First-principles data

PBEsol on HSE06 geometries predicts that N on O's site next to N on O's site in monoclinic ZrO2 (P21/c) (charge +2, spin 1, on the O site with 3 Zr at a mean 2.09 Å and the O site with 3 Zr at a mean 2.09 Å, about C1 symmetry, nucleus: Zr with 6 O at 2.08 to 2.26 Å and 1 N at 2.29 Å, 3.04 Å from the atom with the most spin) (remark: the ground state is unsure; the isotropic part lacks core polarization) has an axial ⁹¹Zr hyperfine coupling b (A∥ = a + 2b) of -3.53 MHz.
PBEsol on HSE06 geometries predicts that a pair made of gallium substituting for hafnium and the oxygen vacancy in HfO4Zr (Pc, #7) (polar orthorhombic phase, Hf and Zr in alternate (001) planes, charge +2, spin 1/2, on the O site with 2 Hf and 1 Zr at a mean 2.11 Å, about C1 symmetry, nucleus: Zr with 7 O at 2.02 to 2.32 Å, 2.32 Å from the atom with the most spin) (remark: the isotropic part lacks core polarization) has an axial ⁹¹Zr hyperfine coupling b (A∥ = a + 2b) of 0.36 MHz.